{"compound": "cubic cesium lead tribromide", "method": "GGA-PBEsol", "remark": "doubtful", "energy relative to the Pnma phase [meV per atom]": 30.26}